First-principles data

With HSE06 + Boltzmann transport with a constant mean free path, we obtain for rock-salt YP (space group Fm-3m) (r2SCAN-relaxed structure) (remark: the same calculation in r2SCAN missed its lab check; its Fermi surface is small, so slight doping could change this greatly) a weak-field ordinary Hall coefficient at 295 K of -30.4 ×10⁻¹⁰ m³/C.
With HSE06 + Boltzmann transport with a constant mean free path, we obtain for BaAg<sub>2</sub> (space group P6/mmm) (r2SCAN-relaxed structure) (remark: the same calculation in r2SCAN missed its lab check) a normal Hall coefficient at 295 K (low field along a, negative for n-type conduction) of -7.63 ×10⁻¹⁰ m³/C, a weak-field ordinary Hall constant at 295 K for a c-axis field (positive if hole-like) of -6.74 ×10⁻¹⁰ m³/C and an orientation-averaged normal Hall coefficient at 295 K (low field, negative for n-type conduction) of -7.33 ×10⁻¹⁰ m³/C.